Computed values

Crystal; Case; Theory; Remark; Result
non-crystalline In–Ga–Zn oxide with [In]:[Ga]:[Zn] = 5:1:6; "O atom (neighbours Zn at 1.95 Å (which has 4 O), Zn at 2.06 Å (4 O), In at 2.14 Å (4 O), In at 2.24 Å (6 O); 2.94 Å from the defect) at an O vacancy (charge +1; the missing O was bonded to 2 In and 1 Ga; nearest metals Ga at 1.6 Å, In at 2.0 Å, Zn at 3.2 Å, Zn at 3.3 Å and In at 3.3 Å)"; HSE06 on r2SCAN geometries; "a learned potential made the glass; this form is never the stable one in HSE06"; "s-like net spin within the atom's PAW radius 0.003 electrons; p-orbital spin population in the atom's PAW sphere 0.055 electrons"
HF-induced splitting of GeH2(SiH3)-OH (SiGe model cluster) at its Ge–O bond under aqueous conditions; microsolvated by 3 extra waters, 1 mol/L etchant, associative route; DLPNO-CCSD(T)/CBS//B3LYP-D4 plus ωB97M-V/SMD solvation; "this method missed its lab check; the change with temperature is unreliable"; log10 of the reaction rate per bond in 1/s from the Eyring equation at 80 °C with 1 M etchant -1.1
SiGe (F-43m) with N on 6.25% of the Si sites (1.5×10²¹ cm⁻³); ordered alloy, periodic array of neutral dopants, at the undoped r2SCAN lattice, no spin-orbit coupling; TASK on r2SCAN geometries; not checked against measurements; "CB velocity ratio (doped/undoped, corrected for zone folding, at the E_F expected for 1 e⁻ per dopant) 0.85; spectral weight of the unfolded conduction band at the hypothetical E_F for n = N_dopant 62 %; relative N weight in conduction-band states at the one-electron-per-dopant filling level 10 %; conduction-band character from the original atom on the dopant site before substitution, at the one-electron-per-dopant Fermi level 3.0 %"
zinc blende BP; Sn_B defect, net charge +1 per defect, number density 1 x 10^20/cm^3, scattering by free charge carriers excluded; PBEsol (partly with r2SCAN force constants) + T-matrix and Boltzmann transport; "the same calculation in r2SCAN missed its lab check on dopants that give free carriers; from a small supercell, whose images affect the defect strongly"; "reduction in lattice thermal conductivity at 300 K 72 %; Δ(1/κ) at 300 K 5.1 m K/kW"